First-principles data

r2SCAN gives Cd on Al's site at the threading mixed (a+c) dislocation in aluminum nitride AlN [#186] (1/3⟨11-23⟩(1-100) slip system, dislocation line along [0001], lowest-energy core configuration found, 1 defect per 10.0 Å of dislocation length) (remark: this method missed its lab check in Si; may not be converged with the cell's size) a dislocation binding energy for a Fermi level 0.9 eV above the valence band maximum, positive if attractive of 2.79 eV and a dislocation binding energy for a Fermi level 3.58 eV above the valence band maximum, positive if attractive of 2.27 eV. r2SCAN predicts that a Zn atom (neighbours O at 1.85, 1.90, 2.03 and 2.31 Å; nearest metal Zn at 2.82 Å; 2.3 Å from the defect) at an O vacancy (charge +2; the missing O was bonded to 1 Ga and 2 Zn; nearest metals Zn at 2.3 Å, Zn at 2.6 Å, Ga at 2.9 Å, Zn at 3.1 Å and Zn at 3.1 Å) in amorphous oxide of Ga and Zn in the atomic ratio 1:2 (remark: such values missed their lab check; a learned potential made the glass; the sign means little, as η is near 1) has a C_Q (e²qQ/h) of ⁶⁷Zn of 38.8 MHz and a quadrupolar asymmetry of 0.98. HSE06 at r2SCAN's lattice predicts that a pair made of a H interstitial and a Sr substitutional on Hf in o-HfO2 [#29] (charge -1, C1 symmetry, local vibrational mode: the 3rd highest of 3, a bend or wag of H across its bond to O) (remark: the structure may be metastable in r2SCAN; may lie within the host's longitudinal optical band) has a harmonic vibrational frequency of 833 cm-1. r2SCAN ΔSCF gives Os on In's site in zinc-blende InP [F-43m] (charge +1, atom: In with 4 P at 2.55 to 2.64 Å, 4.1 Å from the defect) (remark: such values missed their lab check, which had only other elements; one k-point can split like atoms by about 0.3 eV) an In 3d core-level shift relative to the perfect crystal of 0.17 eV, an initial-state contribution to the In 3d core-level shift relative to the perfect crystal of 0.24 eV and a final-state relaxation contribution to the In 3d BE shift from the perfect-lattice value of -0.07 eV. harmonic transition-state theory on rev-vdW-DF2 predicts that the reaction Al(N(CH3)2)2(iPr-amd)* → Al(N(CH3)2)2* + iPr-amd* on Al-terminated Ni2Al3(10-11) (iPr-amd: N,N'-diisopropylacetamidinate) (remark: this method missed its lab check on barriers) has a decadic logarithm of the forward rate coefficient in s⁻¹ at 200 °C of -0.4, a decadic logarithm of the forward rate coefficient in s⁻¹ at 300 °C of 1.9, a decadic logarithm of the forward rate coefficient in s⁻¹ at 400 °C of 3.5, a log10 of the reverse reaction rate per site in s⁻¹ at unit coverages and 300 °C of -5.8 and a log10 of the reactive sticking coefficient at 300 °C of -0.1. harmonic transition-state theory on RPBE//rev-vdW-DF2 gives SiCl4* → SiCl3* + Cl* on Ni/Si-terminated NiSi(111) with 2.6 preadsorbed PF3 per nm² (lateral cell area: 1.16 nm²) (remark: may be too fast, as any rise to the separated fragments isn't counted) a base-10 logarithm of the reaction probability per incident gas molecule at 300 °C, if not blocked by the layer of -20.3. RPBE on rescaled r2SCAN geometries predicts that cleavage through a sheet of Re on Mo sites in the (100) plane of Mo [Im-3m] (2.52 Re per nm² or 1 per 4 primitive cells of the plane, neutral cell, cut between atomic planes 1.58 Å apart) (remark: not checked against measurements; may be of another magnetic state) has a Griffith work of fracture after relaxation (both fracture surfaces together) of 5.98 J/m2. HSE06 predicts that Ba on Sc's site in cubic Sc2O3 [Ia-3] (on the 8a site with 6 O neighbours at a mean 2.12 Å) (remark: not checked against measurements) has a max. stable charge state q of 1 e and a minimum stable charge q_min of -1 e. ωB97M-V//ωB97X-D3(BJ) gives the post-reaction complex for the gas-phase ligand metathesis Ta(CH3O)5 + SiH2Cl2 → Ta(CH3O)4Cl + SiH2ClOCH3 (total electron spin 0) (remark: not checked against measurements) an enthalpy at 298 K with respect to the infinitely separated reactants of -125.6 kJ mol⁻¹. LDA gives perovskite SrHfO3 with 1 N for O and 1 F for O in 8 formula units (lowest arrangement found, stress-free, space group P1, pseudocubic axes a ≤ b ≤ c) (remark: the same calculation in r2SCAN+rVV10 missed its lab check) a soft-mode wavenumber along b of 196 cm-1 and a soft-mode fraction of the ionic dielectric constant along c of 0.09. r2SCAN+rVV10 gives one S atom on free-standing graphene with a six-atom hole (one ring) whose 6 rim atoms each carry one F (at the transition state for passing through) a net magnetic moment of 0.00 μB. RPBE//rev-vdW-DF2 predicts that the reaction Al(Me-amd)Cl2* → Al(Me-amd)Cl* + Cl* on Al-terminated NiAl(100) (Me-amd: N,N'-dimethylacetamidinate) has an activation energy from the adsorbed reactant of 0.47 eV and a transition-state energy referenced to the vapor-phase reactant of -1.04 eV. r2SCAN on r2SCAN+rVV10 geometries predicts that reacted InMe3 (split into CH3In (on Si) and 2 × CH3 (on Si)) on clean Si(111) 2×2, adatom/rest-atom reconstructed (at a coverage of 0.65/nm²) (remark: the real surface's full reconstruction is left out; other products may be lower) has a vacuum-level shift upon adsorption (vs. the adsorbate-free surface) of -0.30 eV. r2SCAN predicts that an In atom (bonded to 6 O; 3.81 Å from the defect) at an O vacancy with one H 4.6 Å away (charge -1; as H on metal; the missing O was bonded to 3 In and 1 Zn; the metals nearest to the vacant site are In at 1.7 Å, In at 2.3 Å, In at 2.5 Å, In at 2.5 Å and Zn at 3.5 Å) in amorphous oxide of In and Zn in the atomic ratio 1:1 (remark: such values missed their lab check, which had only other elements; a learned potential made the glass; it may ionize in a larger cell; metals trap two of the electrons, and in HSE06 such forms are almost never as stable as charge +1) has a ¹¹⁵In NMR quadrupolar coupling parameter C_Q of 230 MHz and a quadrupolar asymmetry of 0.85. HSE06 predicts that a Ga vacancy near the interface of Al2O3 on the Ga-terminated surface of GaAs(001) (6.1 Å into the GaAs from interface 1, the upper cation-terminated (001) face of GaAs against Al2O3, site bonded to 4 As) (remark: one site in one model; the defect moves or rebonds away from this site) has an integrated spin density in charge state 0 of 1 μB, a nearest As–As spacing across the vacancy for q = 0 of 2.48 Å and a highest Hirshfeld atomic spin density, on Ga, q = 0 of 0.34 μB. PBEsol on rescaled r2SCAN geometries predicts that a F interstitial in Nb [#229] (P_HF = P_H2 = 1 bar, solid solution only, compounds not considered) (remark: not checked against measurements) has a log₁₀ solubility of F (F/host atomic ratio) at 100 °C of -17.8, a log₁₀ solubility of F (F/host atomic ratio) at 400 °C of -11.6 and a log₁₀ solubility of F (F/host atomic ratio) at 800 °C of -8.7.